Simulation summary

gas-phase ligand-exchange reaction TiH2I2 + AlH3 → TiH3I + AlH2I by PBE0-D3(BJ)//ωB97X-D3(BJ) (remark: not checked against measurements) → ΔH_rxn at 298 K 45.9 kJ/mol
gas-phase ligand-exchange reaction ZrF4 + GeH4 → ZrHF3 + GeH3F by PBE0-D3(BJ)//ωB97X-D3(BJ) (remark: not checked against measurements) → ΔH_rxn at 298 K 168.0 kJ/mol
gas-phase oxidative addition of Si2H6 to CoCl2 to form Co(SiH3)2Cl2 by ωB97M-V//ωB97X-D3(BJ) (remark: this method missed its lab check on transition metals' reaction enthalpies; a species has a lower, rearranged form; the bond is only partly broken in the product; a species is a high-lying doublet, not what would really form) → ΔH_rxn at 298 K 58.3 kJ/mol, Gibbs free energy of reaction at 100 °C and 1 bar 115.9 kJ/mol, Gibbs free energy of reaction at 200 °C and 1 bar 131.4 kJ/mol, Gibbs free energy of reaction at 300 °C and 1 bar 146.7 kJ/mol, Gibbs free energy of reaction at 400 °C and 1 bar 161.8 kJ/mol
gas-phase abstraction Rh(EtCp)(cod) + OH → Rh(cyclo[C(CHCH3)CHCHCHCH])(cod) + H2O, cod: 1,5-cyclooctadiene by PW6B95-D3(BJ)//ωB97X-D3(BJ) (remark: the same calculation in ωB97M-V missed its lab check on transition metals' reaction enthalpies) → ΔH_rxn at 298 K -125.6 kJ/mol
the gas-phase ligand exchange In(CH3)3 + BBr3 → In(CH3)2Br + BBr2CH3 by PW6B95-D3(BJ)//ωB97X-D3(BJ) (remark: not checked against measurements) → ΔH_rxn at 298 K -132.2 kJ/mol
gas-phase formation of Ru(HCOO)Cl3 and HCl from RuCl4 and HCOOH by protonolysis by CCSD(T)//ωB97X-D3(BJ) (ωB97X-V for some structures) (remark: the same calculation in ωB97M-V missed its lab check on transition metals' reaction enthalpies; a ground state's spin is unsure) → ΔH_rxn at 298 K 10.0 kJ/mol
gas-phase ligand exchange Rh(C2H4)2(acac) + GeH4 → RhH(C2H4)2 + GeH3OC(CH3)(CHC(CH3)(O)), acac: acetylacetonate by r2SCAN-D4//ωB97X-D3(BJ) (remark: not checked against measurements) → ΔH_rxn at 298 K 162.0 kJ/mol
gas-phase formation of Mo(HCOO)I3 and HI from MoI4 and HCOOH by protonolysis by CCSD(T)//ωB97X-D3(BJ) (remark: the same calculation in ωB97M-V missed its lab check on transition metals' reaction enthalpies) → ΔH_rxn at 298 K 31.8 kJ/mol
gas-phase oxidative addition of CH3OH to Ru(CH2CHCH2)2 to form RuH(CH2CHCH2)2(CH3O) by PW6B95-D3(BJ)//ωB97X-D3(BJ) (remark: the same calculation in ωB97M-V missed its lab check on transition metals' reaction enthalpies) → ΔH_rxn at 298 K -33.6 kJ/mol
the gas-phase reaction MoH2Cp2 + Si(OOH)(OSiH3)3 → MoH(OOSi(OSiH3)3)Cp2 + H2, second reactant: a molecular model of a hydroperoxide; surface modeled: silica by PW6B95-D3(BJ)//ωB97X-D3(BJ) (remark: not checked against measurements) → ΔH_rxn at 298 K -48.3 kJ/mol
the gas-phase protolysis WH3F3 + H2 → WH4F2 + HF by ωB97M-V//ωB97X-D3(BJ) (remark: this method missed its lab check on transition metals' reaction enthalpies) → ΔH_rxn at 298 K 112.2 kJ/mol, Gibbs free energy of reaction at 100 °C and 1 bar 106.5 kJ/mol, Gibbs free energy of reaction at 200 °C and 1 bar 105.2 kJ/mol, Gibbs free energy of reaction at 300 °C and 1 bar 104.2 kJ/mol, Gibbs free energy of reaction at 400 °C and 1 bar 103.3 kJ/mol
the gas-phase reaction Ru(C2H5)Cp(CO)2 + Si(OH)3(Si(OH)3) → Ru(Si(OH)3)Cp(CO)2 + Si(OH)3(CH2CH3), second reactant: a molecular model of an oxygen vacancy, which is an Si-Si bond; surface modeled: silica by ωB97M-V//ωB97X-D3(BJ) (remark: not checked against measurements) → ΔH_rxn at 298 K -160.5 kJ/mol, Gibbs free energy of reaction at 100 °C and 1 bar -163.4 kJ/mol, Gibbs free energy of reaction at 200 °C and 1 bar -163.8 kJ/mol, Gibbs free energy of reaction at 300 °C and 1 bar -164.1 kJ/mol, Gibbs free energy of reaction at 400 °C and 1 bar -164.3 kJ/mol